Computed values

compound  space group  system  theory  remark  result
a shorted capacitor of polar (Pca21) Hf0.5Zr0.5O2 (001) between Ta-ended TaN(111) electrodes  -  10 cation planes thick, ordered alloy, rock-salt TaN strained to fit the film, abrupt single-domain model, polarization counted from cubic fluorite  r²SCAN+rVV10  not checked against measurements  algebraically smaller principal strain of the electrode made commensurate with the film (compression negative) -2.6 %; electrode ε_1 (higher principal value, matched to film, tensile +) -2.4 %
Si(001)-2×1 surface without adsorbates  -  band of the Ge-B stretch of BH2 bonded to two Ge (the lower in wavenumber of 2 such; one mode per cell) at the reacting site after the step BH3(g) → BH2* + H* (at the two atoms of one dimer (bare Ge and bare Ge)), 2.4 nm² cell  rev-vdW-DF2  not checked against measurements; the product may have lower forms  IR intensity per cell with the field normal to the surface 0.0 km/mol
gas-phase reaction MoCl2I3 + HI → MoClI4 + HCl  -  -  ωB97X-D3(BJ)  -  S(products) − S(reactants) at 298 K and 1 bar -16.2 J/(mol K); reaction zero-point energy change ΔE_ZPE 1.9 kJ mol⁻¹
one O atom on an unsupported h-BN monolayer with a 21.8° misorientation tilt boundary of five- and seven-membered rings bearing B–B bonds  -  the relaxed defect's two sides differ, and one is called the upper, where it lands from above  HSE06-D3(BJ) on r²SCAN+rVV10 geometries  the gap may be that of the cell's other boundary  calculated band gap at Γ for a periodic sheet of 96 atoms 4.31 eV
Si dangling bond (backed by two N and one O) with an added SH near the Si4O5N2/Si(001) interface  -  4.1 Å into the amorphous Si4O5N2 from interface 1  DFT-r2SCAN  one site in one model; the site was built around H, so may be tight; a lower structure may be missing; not checked against measurements  passivation reaction energy (negative if exothermic) exchanging atoms with orthorhombic S8 and H2 molecules (Fermi level at mid-gap of Si) 0.22 eV; E(products) − E(reactants) for passivation by H2S yielding 1/2 H2, with ε_F at silicon midgap 0.50 eV
perovskite SrTiO3 with 1 Nd for Sr and 1 Al for Ti in 8 formula units  -  one quasi-random cell, stress-free, space group P1, pseudocubic axes a ≤ b ≤ c, single domain at 0 K and fixed strain  DFT (LDA)  the same calculation in r2SCAN+rVV10 missed its lab check; the cell is polar, so this may be a frozen ferroelectric's response; omits the quantum motion that keeps real SrTiO3 non-polar  a-axis relative permittivity between −1 and +1 MV/cm 116; a-axis polarisation induced by a field of 1 MV/cm in the less polarisable sense 9.88 μC/cm²; stored energy density ∫E dP from 0 to 1 MV/cm along a, in the stiffer sense 4.40 J/cm³; ΔP_a at E = 1 MV/cm (softer polarity) 10.47 μC/cm²; capacitive energy density at an a-axis electric field of 1 MV/cm with the softer polarity 4.64 J/cm³
CF2 adsorbed on bare Ge(111), with adatoms and rest atoms (2×2)  -  coverage 0.60 per nm², intact  rev-vdW-DF2//r²SCAN+rVV10  the same calculation in r2SCAN+rVV10 missed its lab check; at best metastable, as a reacted form is lower in r2SCAN+rVV10; a bond of the surface opens  E_ads (negative for stable adsorption) -1.74 eV
reaction Cu(acac)2(g) + H2(g) → Cu(s) + 2 Hacac(g)  -  Hacac: acetylacetone (enol), acac: acetylacetonate  ωB97M-V with measured sublimation enthalpies  this method missed its lab check  ΔH_r at 298 K -0.87 eV
Si0.5Ge0.5(100)-(2×1), with one Cl on each dimer atom  -  etch step (*Ge)(*Si)(*SiCl)GeCl + Cl(g) → (*Si)(*SiCl)GeCl2 + *Ge• (Cl• breaking the Ge-Ge back bond), at a site where one Ge atom starts bonded to Cl at 2.16, Si at 2.41, Si at 2.47, Ge at 2.44 Å, 1.22 nm² cell  r²SCAN+rVV10  not checked against measurements; one random arrangement of the alloy; without the halogen atom's spin-orbit coupling  adsorption energy before reaction (negative if bound) -0.32 eV
cubic Y2O3  Ia-3  Cl(O) center, charge -1, spin 1, about C1 symmetry, nucleus: Y with 6 O at 2.27 to 2.33 Å, 3.62 Å from the atom with the most spin  DFT-HSE06  hardly checked against measurements for such a metal; the orbital term is left out, and may be large; the isotropic part lacks core polarization  isotropic HFCC of ⁸⁹Y -11.8 MHz; ⁸⁹Y uniaxial hyperfine constant (A∥ − a_iso)/2 -0.73 MHz
interstitial O in amorphous In-Ga-Zn-O with an In:Ga:Zn atomic ratio of 10:1:1  -  at a site where it rests at charge 0 as a peroxide ion, with O bonded to In at 2.17 Å, In at 2.21 Å, and O bonded to In at 2.16 Å, In at 2.24 Å, Fermi level at the conduction band minimum, against ½O2  DFT-r2SCAN  a learned potential made the glass; not checked against measurements, and a related check on crystals missed; a single hole may be bound too weakly; one site in one model  defect formation energy, q = -1 0.59 eV
monoclinic HfO2  -  Si(Hf)–Y(Hf) pair, in its lowest form at each charge  DFT-HSE06  not checked against measurements  minimum eigenvalue of the elastic dipole tensor P(q = -1), electron chemical potential at the VBM (positive for a defect that expands the host) 6.5 eV; elastic dipole tensor, middle principal component, q = -1, E_F at VBM, positive if the defect expands the lattice 10.5 eV; maximum eigenvalue of the elastic dipole tensor P_ij for q = -1 and E_F = E_VBM (positive = expansive) 18.7 eV
RhAl  Pm-3m  Zn(Rh) center  RPBE on r²SCAN geometries  not checked against measurements  dissolution energy of Zn with elemental bulk Zn and Rh as reference states 2.66 eV
NbN  Fm-3m  in uniaxial strain normal to (100), lateral lattice held  DFT-r2SCAN  in r2SCAN the structure is unstable, or nearly so, even before it's strained  true stress at 1.2% elongation 7.66 GPa; true stress at 3% elongation 16.8 GPa; true stress at 6% elongation 27.1 GPa; true stress at 9% elongation 32.4 GPa; true stress at 12% elongation 34.9 GPa; true stress at 15% elongation 35.2 GPa
surface reaction SiH4* → SiH3* + H* over Ru(10-15) in the presence of 1.8 adsorbed acac groups per nm²  -  1.69 nm² cell, acac: acetylacetonate  rev-vdW-DF2  not checked against measurements; an adsorbed state may be short-lived; it may split as it lands  reaction energy at infinite separation of the adsorbed species -0.30 eV
amorphous oxide of Ga and Zn in the atomic ratio 1:2  -  O atom (neighbours Ga at 1.81 Å (which has 4 O), Zn at 1.94 Å (4 O), Zn at 2.02 Å (4 O), Zn at 2.21 Å (4 O)), defect-free, quenched sample 4, 1 eV broadening, energy scale calibrated to ZnO's measured peak  LAK with a full core hole on r²SCAN geometries  not checked against measurements; a learned potential made the glass  X-ray absorption cross-section σ at O K-edge peak 1 of 3 1.01 Mb; σ_peak (O K-edge, 2nd of 3 peaks) 0.96 Mb; oxygen K-edge X-ray absorption cross section at peak 3 of 3 0.62 Mb
Hf0.5Zr0.5O2/SiO2/Si(001)  -  O atom (bonded to 1 Si at 1.63 Å, 1 Hf at 2.07 Å and 1 Zr at 2.29 Å; 2.3 Å from the defect's centre; 0.3 Å into the amorphous SiO2 from the SiO2/Hf0.5Zr0.5O2 interface nearest the channel's lower face) at an O vacancy (charge 0; 0.1 Å into the amorphous SiO2 from the SiO2/Hf0.5Zr0.5O2 interface nearest the channel's lower face) in a stack  PBEsol ΔSCF on HSE06 geometries  atoms' shifts narrowly missed their lab check; one small model of the interface  O 1s core-level shift relative to the same atom in the defect-free structure 0.09 eV; O 1s initial-state shift referenced to the same atom without the defect 0.19 eV; final-state contribution to the O 1s core-level shift relative to the same atom without the defect -0.10 eV
16-formula-unit rutile TiO2 cell containing 3 B in place of Ti and 1 more in interstitial positions  -  lowest arrangement found, stress-free, space group P1, the ideal rutile cell's axes a ≤ b  DFT-PBEsol  not checked against measurements; the rutile cell can't hold a distortion that may lower it; the cell is polar, so this may be a frozen ferroelectric's response; undoped rutile TiO2 comes out much too soft; includes local shifts around the defects  P_ion (formal charges) 39.3 μC/cm²
Ti2AlC  P6_3/mmc  vanadium at the Ti position  PBEsol on r²SCAN geometries  not checked against measurements  dissolution energy of V with elemental bulk V and Ti as reference states 0.37 eV
elementary step SiH2Cl2* → SiH2Cl* + Cl* on CoSi2(111) (Si termination) with N,N'-diisopropylacetamidinate pre-adsorbed at 1.3 per nm²  -  1.49 nm² cell, iPr-amd: N,N'-diisopropylacetamidinate  harmonic transition-state theory on r²SCAN+rVV10//rev-vdW-DF2  the same calculation in rev-vdW-DF2 missed its lab check on clean surfaces' barriers  decadic logarithm of the forward rate coefficient in s⁻¹ at 200 °C 2.1; decadic logarithm of the forward rate coefficient in s⁻¹ at 300 °C 3.8; decadic logarithm of the forward rate coefficient in s⁻¹ at 400 °C 5.0; log10 of the reverse reaction rate per site in s⁻¹ at unit coverages and 300 °C -5.3; log10(s_r) at 300 °C, with s_r the reactive sticking coefficient without blocking by the layer -9.0
(101) surface of α-cristobalite SiO2 bearing 2.4 trimethylsiloxy and 2.4 OH groups per square nanometer  -  C atom (in a molecule with no bond to the surface; bonded to H and 2 C; one of 5 alike) of intact adsorbed benzaldehyde, coverage 0.61 per nm²  HSE06 ΔSCF on r²SCAN+rVV10 geometries  not checked against measurements; one of several forms of this termination; at best metastable, as a reacted form is lower  core-level C 1s binding-energy shift (relative to C bonded to H and 2 C in gaseous benzaldehyde, a mean over 5 such atoms) -0.51 eV
reaction MoCp(CO)2(NO)* + O* → MoCp(CO)(NO)* + CO2* on Mo(111)  -  -  harmonic transition-state theory on optB88-vdW//rev-vdW-DF2  the same calculation in rev-vdW-DF2 missed its lab check on barriers; a much lower path may exist; the path's real top is probably higher; only an estimate, as no saddle converged  log10 of the reverse reaction rate per site in s⁻¹ at unit coverages and 300 °C -9.1
amorphous oxide of Ga and Zn in the atomic ratio 1:5  -  O atom (of a hydroxyl; neighbours Zn at 1.92 Å (which has 4 O), Zn at 1.95 Å (4 O); H at 0.991 Å; 0.99 Å from the defect) at interstitial H (charge +1; as a hydroxyl; nearest metals Zn at 2.5 Å, Zn at 2.5 Å, Zn at 2.6 Å, Zn at 2.8 Å and Zn at 2.9 Å)  r²SCAN with a full core hole  such values missed their lab check; a learned potential made the glass; includes a lasting rearrangement of the glass  defect-induced shift of the same atom's O K-edge onset 1.68 eV; centre-of-gravity shift of the O K-edge absorption spectrum with respect to the same atom in the defect-free cell 0.88 eV
P out-diffusion at Si-terminated PtSi(011)  -  axes b < a < c, 1.3 P atoms/nm², from its most stable site up to 2.37 Å deep to that on the surface  RPBE + harmonic transition-state theory on rescaled rev-vdW-DF2 geometries and vibrations  not checked against measurements; metastable, as a structure with a displaced host atom lies over 1 eV lower; the saddle leads to a state with a displaced host atom  log₁₀(k/s⁻¹) at 200 °C 9.9; log₁₀(k/s⁻¹) at 300 °C 10.4; log₁₀(k/s⁻¹) at 400 °C 10.8
the reaction SiH4* → SiH3* + H* on Si-terminated NiSi2(111) precovered with 15.6 Si per nm²  -  1.15 nm² cell  rev-vdW-DF2  this method missed its lab check on clean surfaces' barriers  reaction barrier measured from the adsorbed reactant 0.83 eV; transition-state energy relative to the gas-phase reactant 0.65 eV; transition-state energy relative to that on the clean surface, both referenced to the gas phase 0.04 eV
ordered Hf0.5Zr0.5O2  Pc  N(O)–Y(Zr) pair, polar orthorhombic phase, Hf and Zr in alternate (001) planes, charge +3, spin 1/2, on the O site with 1 Hf and 2 Zr at a mean 2.11 Å, about C1 symmetry, nucleus: Zr with 7 O at 2.07 to 2.36 Å, 3.2 Å from the atom with the most spin  DFT-HSE06  -  ⁹¹Zr quadrupole coupling constant C_Q 34.2 MHz; quadrupole asymmetry parameter 0.73; net spin within the atom's Voronoi cell 0.008 electrons; spin-up minus spin-down s occupation in the atom's PAW sphere 0.002 electrons; p-orbital spin population in the atom's PAW sphere 0.001 electrons; d-orbital spin population in the atom's PAW sphere 0.003 electrons
gaseous Ti(CH3S)Cl3  -  -  ωB97X-D3(BJ)  -  molecular dipole moment 2.43 D
bare W(110) slab  -  surface W atom (bonded to 10 W, and to N of the adsorbate; 0.1 Å above the adsorbate-free surface's top heavy atom) beside intact adsorbed NEt3, coverage 0.88 per nm²  r²SCAN+rVV10  -  length of the shortest tungsten–tungsten bond 2.74 Å; max. W-W bond distance 3.20 Å; substrate–adsorbate bond distance d(W–N) 2.49 Å
gas-phase reaction TaCl2F3 + HCl → TaCl3F2 + HF  -  -  ωB97X-D3(BJ)  -  d(Ta–Cl) of the new bond in the first product 2.27 Å; Ta–Cl Mayer bond order in the first product (new bond) 1.20; q_Hirshfeld(Ta) in product 1 0.74 e; new H–F bond length in the second product 0.93 Å; BO_Mayer(H–F) of the new bond in product 2 0.97
β-Si3N4  P63/m  C on Si's site next to Ge on Si's site, net spin 1 μB at charge +1 and 0 μB at charge 0, in a metastable form at charge 0  DFT-r2SCAN  this method missed its lab check  charge-state transition level (0/1+) referenced to the VBM 0.14 eV; charge-state transition level (0/1+) under the CBM 4.85 eV
diffusion of the interstitial O along the (103)[010] symmetric tilt grain boundary in C11b WSi2  -  -  DFT-r2SCAN  not checked against measurements  energy of the defect at the boundary minus that of the same defect in bulk WSi2 -1.45 eV
cubic In2O3  -  Ga(In)–Mo(In) pair, charge +2, spin 1/2, on the In site with 6 O at a mean 2.19 Å and the In site with 6 O at a mean 2.19 Å, about C1 symmetry, nucleus: Mo with 6 O at 1.82 to 2.21 Å, part of the defect and with the most spin  DD-PBE0 on HSE06 geometries  transition-metal guests' couplings missed their lab check; the orbital term is left out, and may be large  A_iso(⁹⁵Mo) 96.7 MHz; molybdenum-95 axial hyperfine coupling b (A∥ = a + 2b) 35.0 MHz